tetragonal Ta3 W2 Zr1 (P4/mmm, No. 123), under uniaxial strain of +3% in the [001] direction, other dimensions fixed by rev-vdW-DF2 → DOS within ~0.2 eV of E_F 0.983 states/eV per atom
tetragonal Pd6 Sb1 Y1 (P4/mmm, No. 123) by optPBE-vdW → DOS within ~0.2 eV of E_F 0.448 states/eV per atom
tetragonal Au1 Cu3 Zn4 (P4/mmm, No. 123) by SG4 → DOS within ~0.2 eV of E_F 0.251 states/eV per atom
tetragonal Pd2 W1 (I4/mmm, No. 139) by HSEsol → DOS within ~0.2 eV of E_F 0.363 states/eV per atom, mean Fermi velocity ⟨v_F⟩ 2.627 10⁵ m/s
cubic Ag1 Al1 Ir1 Nb1 (F-43m, No. 216) by MN15-L → DOS within ~0.2 eV of E_F 0.362 states/eV per atom, mean Fermi velocity ⟨v_F⟩ 1.697 10⁵ m/s
tetragonal As2 Cd1 Pb1 (P-4m2, No. 115) by LAK → DOS within ~0.2 eV of E_F 0.123 states/eV per atom
trigonal Ge1 Li2 S1 Te2 (P3m1, No. 156) by PBEsol → DOS within ~0.2 eV of E_F 0.410 states/eV per atom, elastic stiffness c11 54.83 GPa, elastic stiffness c12 53.57 GPa, elastic stiffness c13 20.92 GPa, elastic stiffness c33 67.54 GPa, elastic stiffness c44 24.05 GPa
orthorhombic N2 Ru1 Ti1 V2 (Imm2, No. 44) by HISS → DOS within ~0.2 eV of E_F 0.297 states/eV per atom
trigonal Ge1 Pb2 Sn1 (P3m1, No. 156), -2.4% (0001) biaxial strain by r2SCAN+SOC → DOS within ~0.2 eV of E_F 0.159 states/eV per atom
Heusler ZrPd2Al (Fm-3m, No. 225), +2% (001) biaxial strain by HSE06 (remark: doubtful: the k-mesh, or the interpolation on it, may be too coarse) → DOS within ~0.2 eV of E_F 0.510 states/eV per atom
orthorhombic Co1 Ir1 La1 Zr2 (Cmcm, No. 63) by HSE06 → DOS within ~0.2 eV of E_F 0.582 states/eV per atom
tetragonal Ag2 Ga1 Ti3 (P4/mmm, No. 123) by PBEsol → DOS within ~0.2 eV of E_F 1.060 states/eV per atom, shear modulus (VRH average) 50.13 GPa, E_VRH 133.2 GPa, elastic stiffness c11 164.6 GPa, elastic stiffness c12 110.3 GPa, elastic stiffness c13 106.2 GPa